DFT results

crystal; space group; case; method; remark; result
ZrTiSe4; P2/m; Ti-site W, 1 out of 4; GAM; doubtful: it includes the strain energy of another functional's geometry; substitution energy 3.25 eV
TiRu4Ge3; I4/mmm; -; MACE-MPA-0 (machine-learned potential); -; "modulus of rigidity (Hill average) 106.5 GPa; Hill-averaged Young's modulus 281.8 GPa; elastic stiffness c11 400.6 GPa; elastic stiffness c12 210.3 GPa; elastic stiffness c13 181.6 GPa; elastic stiffness c33 445.3 GPa"
LuS2; C2/m; -; HSE06; -; "a-axis length 8.719 angstrom; unit-cell edge length b 4.185 angstrom; c lattice constant 7.195 angstrom; crystallographic density D_x 6.075 g/cm³; mean NN distance 2.475 angstrom; mean S NN distance 2.370 angstrom"
Y3NiGa3Si2(10-10); P-62m; film 17.6 angstroms in thickness; HSE06; -; calculated energy gap 0.00 eV
Mg3HgZn2S6; Cm; Mg-site Au (site 2 of 3), 1 out of 9; r2SCAN+D4; -; "net spin magnetization integrated over the cell 1 μ_B; highest spin moment of any atom 0.278 μ_B"
CaZnAsCl; R-3m; two-dimensional structure, 2 monolayers; optB86b-vdW; -; effective mass of electrons 0.09 m0
AgIn3Sn2S8; R3m; Te substituting for S (next to 1 Ag, 2 In and 1 Sn), 1 in 16; PET-OMAD-S (machine-learned potential); -; substitution energy 0.69 eV
AuCu2In; I-4m2; -; SG4; -; density of states N(E) averaged over approximately E_F ± 0.4 eV 0.294 states/eV per atom
Ga3AlSb4; Amm2; Sb-site Sn (next to 4 Ga), 1 out of 16; PBEsol; -; substitution energy 0.56 eV
Mg3LaAl8; P3m1; -; PBEsol; -; "elastic stiffness c33 123.7 GPa; elastic stiffness c44 33.54 GPa; isotropic Poisson ratio (VRH) 0.279"
Mg2B; P-3m1; -; PET-OMat-S (machine-learned potential); -; "elastic stiffness c44 21.70 GPa; isotropic Poisson ratio (VRH) 0.220; longitudinal wave velocity of the polycrystalline aggregate 7.514 km/s; polycrystalline transverse sound velocity 4.501 km/s; Debye temperature from elastic constants 589.8 K"
Zr3NbSi4C8; Pm; neutral Zr-on-Si antisite (site 4 of 4), 32-atom cell; rev-vdW-DF2; doubtful: the average over energy may be far from the value at the Fermi level itself, and can even change the other way; density of states N(E) averaged over approximately E_F ± 0.4 eV 0.231 states/eV per atom